compound & theory & result \\
\hline
OsAl$_{2}$ (001) (I4/mmm) deposited on NaF (100) (Fm$\bar{3}$m) & r2SCAN+rVV10 & work of separation 1.10 J/m²; shortest distance across 2.08 Å; interface dipole 3.90 eV \\
interface of Al$_{0.75}$In$_{0.25}$As with Al$_{0.3125}$Ga$_{0.6875}$As$_{0.625}$Sb$_{0.375}$, pseudomorphic on GaAs(001) & HSE06 with spin–orbit coupling & electron barrier from the first layer into the second 0.152 eV; hole barrier from the first layer into the second -0.733 eV; calculated first layer's gap 1.79 eV; calculated second layer's gap 1.21 eV \\
Ir(111) on SrF2(111) (fluorite structure) & r2SCAN+rVV10 with HSE06 band edges & electron barrier 4.23 eV \\
L12 hafnium trialuminide & r2SCAN, for its lowest face & surface energy 1.08 J/m²; work function 4.40 eV \\